First-principles data

one-shot HSE06 on r²SCAN+rVV10 orbitals and geometries run on T-phase (P42/nmc) HfO2 (001) film with 6 layers of metal ions and vacuum on both sides, 3.6 × 3.6 × 5.2 Å cell setting, each surface with 1 × (2 N in place of 3 O) per 25 Å² cell (remark: not checked against measurements; the film left that phase as it relaxed, and what it became depends on the search) finished: excess energy normalised to surface area, averaged over both sides, taking the crystal and free NH3 and H2O at 0 K as zero = 4.276 J m⁻², relative energy (references: monoclinic P21/c bulk, free NH3 and free H2O, 0 K) = 1286.2 meV per cation, formation energy from the clean slab per 2 N substituted for 3 O (NH3 consumed, H2O released, negative if exothermic) = 4.669 eV
PBEsol on r²SCAN+rVV10 geometries run on unsupported c-ZrO2(111) film (P-43m, 5 cation layers), at -6% biaxial strain, bare, held to its symmetry (remark: not checked against measurements; includes the effect of the field from its faces' net charge; keeps its phase only while its symmetry is held) finished: surface excess energy per unit area, averaged over both sides and referenced to the equally strained crystal = 0.665 J m⁻², ΔE vs. unstrained bulk m-phase (P21/c) = 416.1 meV per cation
PBEsol on r²SCAN+rVV10 geometries run on freestanding Hf0.5Zr0.5O2 membrane with (011) faces and 8 cation layers, derived from the polar oIII polymorph (Pca2_1), polar axis c, Hf and Zr in alternate planes, with 1 × (O replaced by NH) on each face per 37 Å² cell, faces named by its polarization as cut (remark: not checked against measurements; the film left that phase as it relaxed, and what it became depends on the search) finished: excess energy normalised to surface area, averaged over both sides, taking the crystal and free NH3 and H2O at 0 K as zero = 1.753 J m⁻², relative energy (references: monoclinic P21/c bulk, free NH3 and free H2O, 0 K) = 567.9 meV per cation